Computed values

ωB97X-D3(BJ) gives the post-reactive complex for TiBr4 + Zn(C2H5)2 → Ti(C2H5)Br3 + Zn(C2H5)Br (ligand exchange, gas phase) (2S+1 = 1) a Mayer bond order of the extra bromine–zinc bond connecting the two reactant fragments of 0.55 and a Hirshfeld charge of the first reactant fragment of -0.25 e.